Simulation summary

DFT (PBEsol) gives the InSnSb (112̄0) surface (No. 156) (10.7 Å film) an electronic density of states near the Fermi level (within about 0.2 eV) of 0.458 states/eV per atom.

DFT (r2SCAN) predicts that Zr6InSb (Pm-3) has an a-axis lattice constant of 5.636 Å, a volumetric mass density of 7.273 g/cm^3, a mean NN distance of 2.884 Å and an average distance from Sb to its 12 nearest neighbors of 3.155 Å.

DFT (r2SCAN) predicts that the neutral V_P defect (site 2 of 3) in Ga₅AlP₃Sb₃ (No. 25) (24-atom cell) (remark: doubtful) has a total spin magnetic moment of the cell of 0.500 μ_B and a maximum site-projected spin moment of 0.057 μ_B.

DFT (r2SCAN) gives the Pb_In defect (site 2 of 2) in Gd₃InO₆ (No. 148) (1 in 4) a substitution energy E_sub of 2.57 eV.

hybrid DFT (HSE06) predicts that the Ti₂Cr (101) surface (No. 139) (5.8 Å film) (remark: doubtful: it includes the strain energy of another functional's geometry) has a surface energy of 2.55 J/m².

hybrid DFT (HSE06) predicts that the Y_Zr defect in HfZrTiPd₄As₄ (No. 6) (1 in 4) has a calculated HOMO-LUMO gap of 0.000 eV.

DFT (PBEsol) gives the Mo₂BC (001) surface (No. 63) (9.1 Å film) an E_vac − EF of 4.50 eV.

MACE-MPA-0 (machine-learned potential) gives RuIrO₄ (No. 109) a volume per atom of 11.0 Å3/atom.

DFT (r2SCAN) gives the (101) surface of Co2Ni (I41/amd) (10.3 Å film) a surface energy of 2.70 J/m².

DFT (PBEsol) predicts that the W_Zn defect in ilmenite-type ZnSnO₃ (No. 148) (1 in 8) (remark: doubtful: the moment doesn't fit the electron count, so bands are partly filled on this k-mesh) has a total spin magnetic moment of the cell of 1.482 μ_B and a maximum site-projected spin moment of 0.649 μ_B.

PET-OMAD-S (machine-learned potential) gives a neutral Ge vacancy (site 1 of 4) in Ge7Si (P-4m2) (32-atom cell, Si-rich) a formation energy of 2.56 eV.

hybrid DFT (HSE06) gives the Cl_B defect (site 2 of 4) in B₃Si (No. 74) (1 in 48) a substitution energy E_sub of 6.34 eV.

hybrid DFT (HSE06) predicts that the MgRhIn₂ (001) surface (No. 63) (8.4 Å film) has an E_vac − EF of 3.71 eV.

DFT (r2SCAN) predicts that CuAlTe₂ (No. 43) has an a-axis lattice constant of 8.546 Å, a lattice parameter b of 8.550 Å, a length of lattice vector c of 12.00 Å, a volumetric mass density of 5.239 g/cm^3, a mean NN distance of 2.596 Å and an average distance from Al to its 4 nearest neighbors of 2.639 Å. Experimentally, CuAlTe2 (chalcopyrite, I-42d) has a density of 5.5 g/cm³.

HISS predicts that KBaVF6 (P3m1) has a calculated HOMO-LUMO gap of 5.223 eV and a maximum site-projected spin moment of 1.659 μ_B.

hybrid DFT (HSE06) gives the ordered Cd₀.₇₅Zn₀.₂₅S₀.₇₅Te₀.₂₅ (010) surface (No. 8) (10.3 Å film) an ionisation energy of 6.21 eV.